{"formula": "Sr2NbN3", "sg": "C2/c", "case": "interstitial Nb, in the growth that favours it most", "xc": "r2SCAN with HSE06 band edges", "ΔEf(q = +5) with the Fermi energy at the VBM [eV]": -4.95, "ΔEf(q = +4) with the Fermi energy at the VBM [eV]": -3.37, "ΔEf(q = +3) with the Fermi energy at the VBM [eV]": -2.28, "ΔEf(q = +2) with the Fermi energy at the VBM [eV]": -0.68, "ΔEf(q = +1) with the Fermi energy at the VBM [eV]": 1.32, "ΔEf(q = 0) with the Fermi energy at the VBM [eV]": 3.70}
{"formula": "monoclinic Au2HfTe3 (gold hafnium telluride)", "sg": "#12", "xc": "HSE06+SOC", "S_undoped(600 K) [μV/K]": -58, "S_undoped(900 K) [μV/K]": -53}
{"formula": "orthorhombic ordered Hg0.5Zn0.5Se", "sg": "#62", "xc": "r2SCAN+rVV10", "Hg-site Vzz [×10²¹ V/m²]": 46.9, "η of the EFG at Hg": 0.12, "Hg quadrupolar coupling constant CQ (absolute value) [MHz]": 439, "highest Hg NQR frequency [MHz]": 220}
{"formula": "FeTaO4", "sg": "Pnc2", "xc": "r2SCAN+SOC", "MAE density [MJ/m³]": 0.30}
{"formula": "SrZnSi", "sg": "P63/mmc", "case": "holes", "xc": "r2SCAN+SOC", "remark": "The undoped crystal's own electrons and holes change the coefficient by 10 μV/K or more up to 10²⁰ per cm³ at 300 K, up to 10²⁰ at 600 K and up to 10²¹ at 900 K, and the second set's often at heavier doping and lower temperature too. Those values, of which some even have their sign reversed, hang on the overlap, and on giving electrons and holes the same relaxation time. r2SCAN can close a real gap. HSE06 gives these bands no gap", "thermoelectric power (TEP) at 600 K with doping of 1e+19 per cubic centimetre [μV/K]": -9, "thermoelectric power (TEP) at 600 K with doping of 1e+20 per cubic centimetre [μV/K]": -7}
{"formula": "trigonal BaInIO6", "sg": "#149", "xc": "r²SCAN", "rms displacement of Ba along c at 298 K [Å]": 0.081, "Ba RMS displacement ⊥ c at 298 K [Å]": 0.102, "rms displacement of In along c at 298 K [Å]": 0.102, "In RMS displacement ⊥ c at 298 K [Å]": 0.073, "rms displacement of I along c at 298 K [Å]": 0.085, "I RMS displacement ⊥ c at 298 K [Å]": 0.068}
{"formula": "cubic Ni3CuO (nickel copper oxide)", "sg": "#221", "xc": "r²SCAN", "bulk modulus [GPa]": 176}
{"formula": "monoclinic InIrO4 (indium iridium oxide)", "sg": "#14", "case": "193Ir Mössbauer spectrum", "xc": "r²SCAN", "Mössbauer quadrupole splitting of iridium [mm/s]": 5.21, "Ir-site Vzz [×10²¹ V/m²]": 30.9, "η of the EFG at Ir": 0.76}
{"formula": "orthorhombic IrInGe (iridium indium germanide)", "sg": "#62", "xc": "r²SCAN", "Ir-site Vzz [×10²¹ V/m²]": -14.0, "η of the EFG at Ir": 0.50, "Ir quadrupolar coupling constant CQ (absolute value) [MHz]": 276, "highest Ir NQR frequency [MHz]": 144}
{"formula": "monoclinic Bi3In5S12 (bismuth indium sulfide)", "sg": "#12", "xc": "r2SCAN+SOC", "relaxation-time-normalized conductivity at 900 K (undoped, third-highest principal value) [×10¹⁸ per Ω m s]": 0.00011}
{"formula": "WO3", "sg": "P21/c", "case": "interstitial Co", "xc": "r2SCAN with HSE06 band edges", "remark": "further charges may be stable", "classical barrier for electron capture by multiphonon emission at a center of charge +3 [eV]": 0.29}
{"formula": "hexagonal intermetallic CsK4AuBi2", "sg": "#194", "xc": "r2SCAN+rVV10", "Au-site Vzz [×10²¹ V/m²]": -46.6, "η of the EFG at Au": 0.00}
{"formula": "YPO4", "sg": "P21/c", "xc": "r²SCAN", "electron-polaron mass m_pol [m_e]": 5.8}
{"formula": "CsRbBiF6", "sg": "P-31c", "xc": "r²SCAN", "enthalpy of formation [eV per atom]": -2.60}
{"formula": "rhombohedral GdSiO", "sg": "#166", "xc": "r2SCAN+SOC", "Gd orbital magnetic moment (spin quantization axis along [0.50 1 0.60]) [μ_B]": 0.023, "orbital moment per Gd atom (M ∥ a) [μ_B]": 0.019}
{"formula": "monoclinic PdAuTeO6", "sg": "#15", "xc": "r²SCAN", "Au-site Vzz [×10²¹ V/m²]": -12.9, "η of the EFG at Au": 0.55, "Au quadrupolar coupling constant CQ (absolute value) [MHz]": 171, "highest Au NQR frequency [MHz]": 89.8}